First-principles data

1. Si(100)-(2×1) with H-Si-Si-H surface dimers (one H per dimer atom), reaction PCl3 → PCl2* + Cl*, 1.18 nm² cell: ωB97M-V//r2SCAN+rVV10 (remark: r2SCAN+rVV10 missed its lab check on barriers) activation barrier (from the adsorbed state) 1.76 eV, transition-state energy (relative to the separated reactants) 1.37 eV
2. chlorine-terminated Si(001)-2×1 surface, reaction H2(g) + Cl* → H* + HCl(g) (exchange with a surface group; the two bonds swap partners) at a surface Ge atom next to Si, 2.36 nm² cell: HSE06-D3(BJ)//r2SCAN+rVV10 with a CCSD(T) cluster correction (remark: not checked against measurements; other bonds change too) activation barrier (from the adsorbed state) 1.96 eV, transition-state energy (relative to the separated reactants) 1.91 eV, reverse barrier (from the adsorbed products) 1.60 eV
3. amorphous SiO2 with 4.1 F per nm², etch step (*O)2SiF2 + HF(g) + NH3(g) → (*O)SiF3 + *OH + NH3(g) (HF breaking the Si-O back bond, with NH3 as the proton's relay), at the Si that starts bonded to F at 1.56, F at 1.58, O at 1.60 and O at 1.61 Å, whose 1.61 Å bond breaks, 1.45 nm² cell: r2SCAN+rVV10 (remark: this method missed its lab check on barriers; a barrierless path may exist; a higher saddle may lie on the way; a lower adsorbed state, with the proton already passed, may exist; one patch of a glass that a learned potential made; one site of one small amorphous model; the saddle covers only a later part of the step; the surface is metastable, as it has a lower form) activation barrier (from the adsorbed state) 0.30 eV, overall barrier (largest rise from any state to a later one, desorption included) 1.03 eV
4. β-Si3N4(0001) with 6.0 OH and 6.0 NH per nm², reaction O-H* + Ru(PhEt)(Et-chd) → O-Ru(PhEt)(Et-chd·H)* (Ru(PhEt)(Et-chd) = (1-ethyl-1,4-cyclohexadiene)(ethylbenzene)ruthenium), 1.50 nm² cell: optB88-vdW//r2SCAN+rVV10 (remark: r2SCAN+rVV10 missed its lab check on barriers; a lower path may exist; the slab has a lower form) activation barrier (from the adsorbed state) 0.97 eV, transition-state energy (relative to the separated reactants) -0.08 eV